Computed values

We ran PBE0@PBE on AsTaO4 (Pmn21, #31) and found that its calculated lowest direct band-gap energy E_dir is 4.187 eV.
When Pb2HfZrO6 (Amm2, #38) (at 12 GPa) is calculated with DFT (LDA), the calculated lowest direct band-gap energy E_dir is 2.688 eV.
In experiments on Mg3As2 (cubic, Ia-3), the band gap is 2.6 eV. When β-magnesium arsenide is calculated with hybrid DFT (HSE06), the calculated lowest direct band-gap energy E_dir is 1.709 eV.
When Sn2GeSeTe2 (P-3m1) (+1.6% biaxial strain in the (0001) plane, other dimensions held) is calculated with DFT (r2SCAN) (remark: doubtful: the gap is so narrow that the bands may be crossed or inverted), the calculated lowest direct band-gap energy E_dir is 0.101 eV.
When PTaF8 (Cmmm, #65) (at 1.5 GPa) is calculated with vdW-DF-cx, the calculated lowest direct band-gap energy E_dir is 2.445 eV.
When ScInAlN3 (C2/m) (-2.4% biaxial strain in the (100) plane) is calculated with WC, the calculated lowest direct band-gap energy E_dir is 2.695 eV.
When SiGe2N4 (R3m, #160) is calculated with HSE06@PBE, the calculated lowest direct band-gap energy E_dir is 3.182 eV.
We ran hybrid DFT (HSE06) on In6PAs5 (Pm) and found that its calculated lowest direct band-gap energy E_dir is 0.529 eV.